| Formula | Space group | Method | Result |
|---|---|---|---|
| IrAgZn2 | P4/mmm, tetragonal | r²SCAN | interband part of Im ε(ω) at a photon energy of 3 eV 9.3; interband part of Im ε(ω) at a photon energy of 5 eV 7.0 |
| huntite-type GdCr3(BO3)4 | - | r2SCAN+U | C11 378 GPa; C12 178 GPa; C13 118 GPa; C33 227 GPa; C44 67.8 GPa; C14 42.3 GPa |
| C16H16N2O10Zn | P1, triclinic | r2SCAN+rVV10 | nearest-neighbour bond length d(H–O) 0.97 Å; nearest-neighbour bond length d(H–C) 1.08 Å; nearest-neighbour bond length d(C–O) 1.23 Å; nearest-neighbour bond length d(N–C) 1.35 Å; dNN(C–C) 1.37 Å; nearest-neighbour bond length d(Zn–O) 1.94 Å |
| SrPbTeO6 | P-31c, trigonal | r2SCAN shifted to the HSE06 gap | static refractive index n(0) 1.89; electronic part of the relative permittivity (εel) 3.59; real refractive index (589 nm) 1.94; long-wavelength birefringence 0.095; birefringence at 589 nm 0.105; νd 25 |
| Ba4SrCa | P2/m, monoclinic | r²SCAN | volume per atom 59.2 Å³ per atom |
| NbS2 | P1, triclinic | r2SCAN+rVV10 | Nb 4d projected DOS at the Fermi level (states/eV per Nb atom) 1.05; S 3p projected DOS at the Fermi level (states/eV per S atom) 0.18 |
| armstrongite (CaZrSi6O15·2H2O) | - | r²SCAN | volume per atom 12.9 Å³ per atom |
| GdAg2Si2 | I4/mmm, tetragonal | r²SCAN | average interband ε₂ between 800 and 2500 nm 27 |